Calculated properties

3R-ScAgO₂ was studied in r2SCAN, where its calculated smallest direct gap equals 3.258 eV.
Within HISS, a sheet of InSbTe3 (Pnma) (4 layers) is found to have a calculated smallest direct gap of 1.418 eV and a hole mass (harmonic mean over directions) of 0.393 m_e.
Within HSE06, the (100) surface of MgGa2GeN4 (I-42m) (6.9 Å film) is found to have a calculated smallest direct gap of 0.842 eV.
Within GAM, the (110) surface of Fr2KAlCl6 (Fm-3m) (15.0 Å film) is found to have a calculated smallest direct gap of 4.043 eV.
The (100) face of Cs₂IrCl₄Br₂ (I4/mmm) (3.7 Å thin film) was studied in r2SCAN+SOC (remark: doubtful), where its calculated smallest direct gap equals 0.632 eV.
The (100) face of NaLiTe (P4/nmm) (6.7 Å thin film) was studied in HSE06, where its calculated smallest direct gap equals 2.494 eV.
Within r2SCAN, AgP₃O₈ (C2/m) is found to have a calculated smallest direct gap of 3.581 eV.
The (010) face of Hg₂ZnS₃ (Cmc2₁) (7.0 Å thin film) was studied in HSEsol, where its calculated smallest direct gap equals 1.968 eV.
The (010) face of BaZnO₂ (barium zincate) (Pna2₁) (7.3 Å thin film) was studied in HSE06, where its calculated smallest direct gap equals 3.557 eV.
Within HSE06, the (110) face of La₂PAs (P4/mmm) (12.1 Å thin film) is found to have a calculated smallest direct gap of 0.177 eV.
Within HSE12, Sc₂CF₂ (R3̄m) is found to have a calculated smallest direct gap of 2.717 eV.
The (111) face of Na₂PdH₆ (Fm3̄m) (12.5 Å thin film) was studied in HSE06, where its calculated smallest direct gap equals 4.274 eV.